Simulation summary

1. InGaZnO4 (amorphous, quench rate = 3 K/ps), O atom (bonded to 2 In and 2 Zn at 2.00 to 2.21 Å), defect-free quenched configuration #3: r2SCAN meta-GGA (remark: such values missed their lab check; a learned potential made the glass) quadrupole coupling C_Q of ¹⁷O 3.04 MHz, field-gradient asymmetry η 0.41
2. non-crystalline In-Zn oxide of metal composition In:Zn = 1:2, O atom (bonded to 2 In and 2 Zn at 2.01 to 2.23 Å), defect-free quenched configuration #2: r2SCAN meta-GGA (remark: such values missed their lab check; a learned potential made the glass) quadrupole coupling C_Q of ¹⁷O 6.34 MHz, field-gradient asymmetry η 0.45
3. amorphous In-Ga-Zn oxide (In:Ga:Zn = 5:1:3), O atom (bonded to 3 In and 1 Zn; 3.73 Å from the defect) at interstitial H (charge -1; as a hydroxyl; nearest metals Zn at 2.6 Å, In at 2.6 Å, Zn at 3.0 Å, In at 3.0 Å and In at 3.2 Å): LAK on r²SCAN geometries (remark: such values missed their lab check; a learned potential made the glass; it may ionize in a larger cell; metals trap two of the electrons, and in HSE06 such forms are almost never as stable as charge +1; includes a lasting rearrangement of the glass) quadrupole coupling C_Q of ¹⁷O 2.90 MHz
4. non-crystalline In-Zn oxide of metal composition In:Zn = 1:3, O atom (bonded to 1 In and 3 Zn at 1.93 to 2.11 Å), defect-free quenched configuration #2: r2SCAN meta-GGA (remark: such values missed their lab check; a learned potential made the glass; the sign means little, as η is near 1) quadrupole coupling C_Q of ¹⁷O 2.42 MHz, field-gradient asymmetry η 0.92
5. a-InGaZnO (In:Ga:Zn = 1:2:1), O atom (bonded to 2 In and 2 Ga; 2.18 Å from the defect) at an O vacancy (charge +2; the missing O was bonded to 1 In and 2 Ga; nearest metals Ga at 2.1 Å, In at 2.4 Å, Ga at 2.5 Å, Ga at 3.2 Å and Ga at 3.4 Å): r2SCAN meta-GGA (remark: such values missed their lab check; a learned potential made the glass) quadrupole coupling C_Q of ¹⁷O 2.95 MHz, field-gradient asymmetry η 0.34
6. non-crystalline Ga-Zn oxide of metal composition Ga:Zn = 5:1, O atom (bonded to 2 Ga; 3.11 Å from the defect) at interstitial H (charge +1; as a hydroxyl; nearest metals Ga at 2.3 Å, Ga at 2.4 Å, Zn at 2.4 Å, Ga at 2.7 Å and Ga at 2.8 Å): HSE06 on r²SCAN geometries (remark: such values missed their lab check; a learned potential made the glass; the sign means little, as η is near 1) quadrupole coupling C_Q of ¹⁷O -5.07 MHz
7. amorphous In-Ga-Zn oxide (In:Ga:Zn = 1:1:4), O atom (bonded to 2 In, 1 Ga and 1 Zn; 2.78 Å from the defect) at interstitial H (charge -1; as H on metal; nearest metals Zn at 1.7 Å, In at 2.0 Å, Zn at 2.4 Å, Zn at 3.1 Å and Ga at 3.3 Å): HSE06 on r²SCAN geometries (remark: such values missed their lab check; a learned potential made the glass; usually not the lowest form at this charge) quadrupole coupling C_Q of ¹⁷O -1.79 MHz
8. non-crystalline In-Ga oxide of metal composition In:Ga = 3:1, O atom (bonded to 3 In and 1 Ga; 3.29 Å from the defect) at interstitial H (charge -1; as a hydroxyl; nearest metals In at 2.6 Å, In at 2.8 Å, In at 2.8 Å, In at 2.9 Å and Ga at 3.0 Å): HSE06 on r²SCAN geometries (remark: such values missed their lab check; a learned potential made the glass; the structure isn't a minimum in HSE06; it may ionize in a larger cell; metals trap two of the electrons, and in HSE06 such forms are almost never as stable as charge +1; includes a lasting rearrangement of the glass) quadrupole coupling C_Q of ¹⁷O -2.66 MHz
9. amorphous In-Ga oxide (In:Ga = 1:1), O atom (bonded to 2 In and 2 Ga at 1.90 to 2.45 Å), defect-free, quenched sample 2: r²SCAN with semicore states (remark: such values missed their lab check; a learned potential made the glass) quadrupole coupling C_Q of ¹⁷O -3.11 MHz
10. a-InGaZnO (In:Ga:Zn = 2:1:1), O atom (bonded to 2 In and 1 Ga; 3.05 Å from the defect) at interstitial H (charge +1; as a hydroxyl; nearest metals In at 2.7 Å, In at 2.7 Å, In at 2.8 Å, In at 3.2 Å and Ga at 3.4 Å): LAK on r²SCAN geometries (remark: such values missed their lab check; a learned potential made the glass) quadrupole coupling C_Q of ¹⁷O 3.99 MHz
11. amorphous In-Ga-Zn oxide (In:Ga:Zn = 3:1:2), O atom (bonded to 2 In and 2 Zn at 1.98 to 2.16 Å), defect-free, quenched sample 6: LAK on r²SCAN geometries (remark: such values missed their lab check; a learned potential made the glass) quadrupole coupling C_Q of ¹⁷O 2.63 MHz
12. non-crystalline In-Zn oxide of metal composition In:Zn = 1:5, O atom (bonded to 4 Zn at 1.93 to 2.04 Å), defect-free quenched configuration #1: LAK on r²SCAN geometries (remark: such values missed their lab check; a learned potential made the glass) quadrupole coupling C_Q of ¹⁷O 2.92 MHz
13. amorphous In-Ga oxide (In:Ga = 2:1), O atom (bonded to 3 In and 1 Ga; 3.87 Å from the defect) at an O vacancy (charge 0; the missing O was bonded to 4 In; nearest metals In at 1.9 Å, In at 2.1 Å, In at 2.2 Å, In at 2.6 Å and In at 3.6 Å): HSE06 on r²SCAN geometries (remark: such values missed their lab check; a learned potential made the glass; it may ionize in a larger cell) quadrupole coupling C_Q of ¹⁷O -2.08 MHz
14. amorphous In-Ga-Zn oxide (In:Ga:Zn = 1:3:2), O atom (bonded to 2 Ga and 1 Zn; 3.71 Å from the defect) at an O vacancy holding one H (charge -1; as H on metal; the missing O was bonded to 1 In and 2 Ga; nearest metals Ga at 1.8 Å, Ga at 2.0 Å, Ga at 2.8 Å, In at 3.0 Å and Zn at 3.3 Å): r2SCAN meta-GGA (remark: such values missed their lab check; a learned potential made the glass; metals trap two of the electrons, and in HSE06 such forms are almost never as stable as charge +1; includes a lasting rearrangement of the glass) quadrupole coupling C_Q of ¹⁷O 5.17 MHz, field-gradient asymmetry η 0.36
15. a-InGaZnO (In:Ga:Zn = 4:1:1), O atom (bonded to 2 In and 2 Ga; 2.98 Å from the defect) at an O vacancy (charge 0; the missing O was bonded to 2 In and 2 Ga; nearest metals Ga at 1.5 Å, Ga at 1.7 Å, In at 2.3 Å, In at 2.4 Å and Ga at 3.4 Å): r2SCAN meta-GGA (remark: such values missed their lab check; a learned potential made the glass; the structure isn't a minimum in HSE06) quadrupole coupling C_Q of ¹⁷O -2.18 MHz, field-gradient asymmetry η 0.65
16. a-InGaZnO (In:Ga:Zn = 10:1:1), O atom (bonded to 3 In; 3.24 Å from the defect) at interstitial H (charge -1; as H on metal; nearest metals Zn at 1.8 Å, In at 2.0 Å, In at 2.1 Å, Zn at 3.2 Å and In at 3.3 Å): r2SCAN meta-GGA (remark: such values missed their lab check; a learned potential made the glass; usually not the lowest form at this charge) quadrupole coupling C_Q of ¹⁷O 5.73 MHz, field-gradient asymmetry η 0.23